formula, symmetry, case, theory, remark, result
Ir2NpSi2 (100) surface, "P4/nmm, No. 129", thickness t = 4.1 Å, r2SCAN, not the ground state, magnetic moment 0.67 μB per atom
Cd2MgSe3 (010) surface, "Imm2, No. 44", thickness t = 19.2 Å, N12, -, ionization energy 5.71 eV
Co5Fe6Ni (10-10) surface, "P-3m1, No. 164", thickness t = 3.4 Å, SevenNet-l3i5 (machine-learned potential), -, surface energy 2.22 J/m²
GaIr2Ti8 (110) surface, "C2/m, No. 12", thickness t = 8.2 Å, EV93, -, calculated band gap 0.00 eV
Ag3Mg2Sc3, "C2/m, No. 12", -, r2SCAN, -, lattice constant a 20.33 Å; lattice constant b 3.379 Å; lattice constant c 4.923 Å
Hf5Sn3, P63/mcm, "neutral Sn interstitial, 32-atom cell", r2SCAN, -, density of states within about 0.4 eV of the Fermi level 0.475 states/eV per atom
BaCu2O3, "Cmmm, No. 65", -, SOGGA11, -, density of states within about 0.4 eV of the Fermi level 0.319 states/eV per atom
Al4NbRu5, "P4/mmm, No. 123", -, r2SCAN+SOC, -, calculated band gap 0.00 eV
β-mercuric sulfide, -, "Hg-site Rh (RhHg), 1 of 16 replaced", PBEsol, "doubtful: the moment doesn't fit the electron count, so bands are partly filled on this k-mesh", calculated gap between filled and empty levels 0.000 eV
Ni3Se4Te2 (010) surface, "C2/m, No. 12", thickness t = 3.7 Å, PBEsol, -, work function 4.76 eV
Al2CoTa, "P4/mmm, No. 123", "neutral Al vacancy (VAl), 32-atom host supercell, chemical potentials taken from the elemental phases", PBEsol, -, formation energy 3.29 eV
NiAs-type CuSn, "P6_3/mmc, No. 194", "Sn-site Co (CoSn), 1 of 16 replaced", PBEsol, -, density of states within about 0.4 eV of the Fermi level 0.417 states/eV per atom; spin polarisation near the Fermi level -22.43 %; net spin moment of the cell 1.865 μB; largest spin moment on one atom 1.805 μB
Sc2SeSi, "Cmcm, No. 63", -, r2SCAN+SOC, doubtful: it includes the strain energy of another functional's geometry, formation energy -1.39 eV per atom
φ-AgIn2, -, "In-site Be (BeIn), 1 of 16 replaced", r2SCAN, -, density of states within about 0.4 eV of the Fermi level 0.353 states/eV per atom
CuNi (10-10) surface, "P6_3/mmc, No. 194", thickness t = 8.6 Å, PBEsol, -, work function 5.05 eV
AlBaOSr2, "Pmmm, No. 47", "neutral O vacancy (VO), cell size N_atoms = 30", LDA, -, density of states within about 0.4 eV of the Fermi level 0.732 states/eV per atom
Ir2Si (100) surface, "Pnma, No. 62", thickness t = 7.9 Å, HSEsol, -, calculated band gap 0.00 eV
SV2, "P4/nmm, No. 129", "two-dimensional (2D) nanosheet, thickness 1 layer", HSE06+D3(BJ), -, calculated band gap 0.00 eV
BaLa3Mg10Si6, "I4mm, No. 107", -, r2SCAN, -, formation energy -0.37 eV per atom
Al2Pd, "Fm-3m, No. 225", -, HSE06, -, calculated band gap 0.00 eV
AsB6P5, "Cm, No. 8", "P-site S (SP) (site 2 of 5), 1 of 10 replaced", r2SCAN+rVV10, doubtful: it includes the strain energy of another functional's geometry, substitution energy 1.77 eV
Hf2SSe5Ti, "P3m1, No. 156", "S-site Br (BrS), 1 of 4 replaced", r2SCAN+D3(BJ)-ATM+SOC, doubtful: it includes the strain energy of another functional's geometry, substitution energy 0.51 eV
B2IrLaRu, "I-4m2, No. 119", "Ru-site Mn (MnRu), 11.1% Mn substitution", r2SCAN, -, density of states within about 0.4 eV of the Fermi level 0.379 states/eV per atom
BeGePAs, I212121, "Si substituting for P, 1 in 16", PET-OMat-S (machine-learned potential), -, substitution energy 1.32 eV
Mo2Se8VW, "P3m1, No. 156", -, r2SCAN+rVV10, -, density of states within about 0.4 eV of the Fermi level 0.114 states/eV per atom; spin polarisation near the Fermi level -21.70 %; largest spin moment on one atom 1.085 μB
ordered InP0.5Sb0.5 (010) surface, "Cm, No. 8", thickness t = 6.6 Å, HSE06, -, calculated band gap 0.92 eV
SrCuCrAs2, I-4m2, -, MACE-MPA-0 (machine-learned potential), -, lowest optical phonon at the zone centre (negative if imaginary) 83.26 cm⁻¹
Al5CuTi4, "P3m1, No. 156", "Al-site Cd (CdAl) (site 4 of 5), 1 of 20 replaced", LDA, -, density of states within about 0.4 eV of the Fermi level 0.819 states/eV per atom
IrPdYb, "Imma, No. 74", -, optB88-vdW, doubtful: it includes the strain energy of another functional's geometry, energy of mixing from YbIr2 and YbPd2 in the Fd-3m structure 31.83 meV/atom
Sc2Ti6AsP3, Amm2, -, r2SCAN, -, density of states within about 0.4 eV of the Fermi level 0.747 states/eV per atom; energy of mixing from ScTi3As2 and ScTi3P2 in the I4mm structure 2.105 meV/atom
As2CoMo, "P6_3/mmc, No. 194", -, HSE06, -, calculated band gap 0.00 eV
Al5As4Ga2InSb4, "P1, No. 1", -, r2SCAN, -, formation energy -0.19 eV per atom